Simulation summary

According to PBEsol, trigonal CaPbSeO$_6$ in P312, No. 149 has a min. optical phonon freq. at Γ (imag. as negative) of 73.43 cm⁻¹, an average ε$_∞$ of 4.344 and an orientationally averaged refractive index in the long-wavelength limit of 2.084.

According to MACE-MPA-0 (machine-learned potential), tetragonal Ti$_3$NbRu$_3$Co in P4mm, No. 99 has a bulk modulus B$_0$ of 212 GPa.